Ca2HfTaAs4 (space group P2/m) by DFT (r2SCAN) => interband part of Im ε(ω) at a photon energy of 3 eV 8.0, interband part of Im ε(ω) at a photon energy of 5 eV 11
BaRh6As4 (space group P-6m2) by DFT (r2SCAN) => interband part of Im ε(ω) at a photon energy of 3 eV 14, interband part of Im ε(ω) at a photon energy of 5 eV 8.4
CdBi2 (space group I4122) by r²SCAN+rVV10 => interband part of Im ε(ω) at a photon energy of 3 eV 13, interband part of Im ε(ω) at a photon energy of 5 eV 5.5
Cu2AsS3 (space group Cmc21) by DFT (r2SCAN) => interband part of Im ε(ω) at a photon energy of 3 eV 6.7, interband part of Im ε(ω) at a photon energy of 5 eV 3.7
HfSiP (space group P4/nmm) by DFT (r2SCAN) => interband part of Im ε(ω) at a photon energy of 0.5 eV 23, interband part of Im ε(ω) at a photon energy of 0.75 eV 21, interband part of Im ε(ω) at a photon energy of 1 eV 15, interband part of Im ε(ω) at a photon energy of 1.25 eV 13, interband part of Im ε(ω) at a photon energy of 1.5 eV 9.4, interband part of Im ε(ω) at a photon energy of 2 eV 10
Cu12Zn3Ga (space group P4/mmm) by DFT (r2SCAN) => interband part of Im ε(ω) at a photon energy of 3 eV 8.6, interband part of Im ε(ω) at a photon energy of 5 eV 6.2
intermetallic CaAgAu2Zn2 (space group P-3m1, trigonal) by DFT (r2SCAN) => interband part of Im ε(ω) at a photon energy of 3 eV 4.5, interband part of Im ε(ω) at a photon energy of 5 eV 4.3
intermetallic PtCu5Zn4 (space group C2/m, monoclinic) by DFT (r2SCAN) => interband part of Im ε(ω) at a photon energy of 0.5 eV 129, interband part of Im ε(ω) at a photon energy of 0.75 eV 49, interband part of Im ε(ω) at a photon energy of 1 eV 27, interband part of Im ε(ω) at a photon energy of 1.25 eV 16, interband part of Im ε(ω) at a photon energy of 1.5 eV 9.6, interband part of Im ε(ω) at a photon energy of 2 eV 7.5
5H-CaAlSi (space group P-6m2) by DFT (r2SCAN) => interband part of Im ε(ω) at a photon energy of 3 eV 12, interband part of Im ε(ω) at a photon energy of 5 eV 6.8
intermetallic Y2MnAl3 (space group P63/mmc, hexagonal) by DFT (r2SCAN) => interband part of Im ε(ω) at a photon energy of 0.5 eV 53, interband part of Im ε(ω) at a photon energy of 0.75 eV 41, interband part of Im ε(ω) at a photon energy of 1 eV 34, interband part of Im ε(ω) at a photon energy of 1.25 eV 25, interband part of Im ε(ω) at a photon energy of 1.5 eV 24, interband part of Im ε(ω) at a photon energy of 2 eV 21
Y3Au2Cd3 (space group P-62m) by DFT (r2SCAN) => interband part of Im ε(ω) at a photon energy of 0.5 eV 66, interband part of Im ε(ω) at a photon energy of 0.75 eV 34, interband part of Im ε(ω) at a photon energy of 1 eV 27, interband part of Im ε(ω) at a photon energy of 1.25 eV 25, interband part of Im ε(ω) at a photon energy of 1.5 eV 21, interband part of Im ε(ω) at a photon energy of 2 eV 12
Ca3Ga2Sn4 (space group C2/m) by DFT (r2SCAN) => interband part of Im ε(ω) at a photon energy of 3 eV 19, interband part of Im ε(ω) at a photon energy of 5 eV 5.6
intermetallic LaPd2In (space group Pmma, orthorhombic) by DFT (r2SCAN) => interband part of Im ε(ω) at a photon energy of 0.5 eV 48, interband part of Im ε(ω) at a photon energy of 0.75 eV 44, interband part of Im ε(ω) at a photon energy of 1 eV 29, interband part of Im ε(ω) at a photon energy of 1.25 eV 23, interband part of Im ε(ω) at a photon energy of 1.5 eV 22, interband part of Im ε(ω) at a photon energy of 2 eV 17
calcium palladium gallium germanide Ca2Pd3Ga4Ge (space group P-4m2, tetragonal) by DFT (r2SCAN) => interband part of Im ε(ω) at a photon energy of 3 eV 7.4, interband part of Im ε(ω) at a photon energy of 5 eV 5.7
barium platinum tin arsenide BaPt2SnAs (space group P21/m, monoclinic) by DFT (r2SCAN) => interband part of Im ε(ω) at a photon energy of 0.5 eV 39, interband part of Im ε(ω) at a photon energy of 0.75 eV 34, interband part of Im ε(ω) at a photon energy of 1 eV 27, interband part of Im ε(ω) at a photon energy of 1.25 eV 29, interband part of Im ε(ω) at a photon energy of 1.5 eV 26, interband part of Im ε(ω) at a photon energy of 2 eV 13
intermetallic YHfPd6 (space group P4/mmm, tetragonal) by DFT (r2SCAN) => interband part of Im ε(ω) at a photon energy of 3 eV 23, interband part of Im ε(ω) at a photon energy of 5 eV 9.2
intermetallic Sr4Ir2Ga3 (space group C2/m, monoclinic) by DFT (r2SCAN) => interband part of Im ε(ω) at a photon energy of 3 eV 8.2, interband part of Im ε(ω) at a photon energy of 5 eV 4.8
intermetallic RhPdZn6 (space group Fmmm, orthorhombic) by DFT (r2SCAN) => interband part of Im ε(ω) at a photon energy of 3 eV 11, interband part of Im ε(ω) at a photon energy of 5 eV 8.1
calcium nickel rhodium germanide Ca2Ni3RhGe4 (space group P-4m2, tetragonal) by DFT (r2SCAN) => interband part of Im ε(ω) at a photon energy of 0.5 eV 56, interband part of Im ε(ω) at a photon energy of 0.75 eV 57, interband part of Im ε(ω) at a photon energy of 1 eV 46, interband part of Im ε(ω) at a photon energy of 1.25 eV 33, interband part of Im ε(ω) at a photon energy of 1.5 eV 25, interband part of Im ε(ω) at a photon energy of 2 eV 13
intermetallic MnNi2 (space group I41/amd, tetragonal) by DFT (r2SCAN) => interband part of Im ε(ω) at a photon energy of 0.5 eV 28, interband part of Im ε(ω) at a photon energy of 0.75 eV 27, interband part of Im ε(ω) at a photon energy of 1 eV 29, interband part of Im ε(ω) at a photon energy of 1.25 eV 28, interband part of Im ε(ω) at a photon energy of 1.5 eV 26, interband part of Im ε(ω) at a photon energy of 2 eV 22
hafnium silver silicide HfAgSi (space group P-6m2, hexagonal) by DFT (r2SCAN) => interband part of Im ε(ω) at a photon energy of 3 eV 19, interband part of Im ε(ω) at a photon energy of 5 eV 10
LaIr (space group Cmcm) by DFT (r2SCAN) => interband part of Im ε(ω) at a photon energy of 0.5 eV 38, interband part of Im ε(ω) at a photon energy of 0.75 eV 44, interband part of Im ε(ω) at a photon energy of 1 eV 45, interband part of Im ε(ω) at a photon energy of 1.25 eV 38, interband part of Im ε(ω) at a photon energy of 1.5 eV 38, interband part of Im ε(ω) at a photon energy of 2 eV 34
intermetallic RhPtZn4 (space group C2/m, monoclinic) by DFT (r2SCAN) => interband part of Im ε(ω) at a photon energy of 0.5 eV 28, interband part of Im ε(ω) at a photon energy of 0.75 eV 19, interband part of Im ε(ω) at a photon energy of 1 eV 17, interband part of Im ε(ω) at a photon energy of 1.25 eV 18, interband part of Im ε(ω) at a photon energy of 1.5 eV 15, interband part of Im ε(ω) at a photon energy of 2 eV 14
intermetallic PtCu2Sn8 (space group C2/m, monoclinic) by DFT (r2SCAN) => interband part of Im ε(ω) at a photon energy of 3 eV 13, interband part of Im ε(ω) at a photon energy of 5 eV 5.5